Sc3Y2Ga2N7 [R3m] (-1.2% biaxial strain in the (0001) plane) was studied in DFT (r2SCAN), where its strain normal to the (0001) plane equals 0.567 %. Within DFT (r2SCAN), MAX-phase V2GaC (+1% biaxial strain in the (0001) plane) is found to have a strain normal to the (0001) plane of -0.779 %.